Simulation summary

revTPSS run on rhombohedral Sb (R-3m) finished: calculated band gap = 0.0 eV [experimental value: Sb (amorphous): band gap 0.1 eV]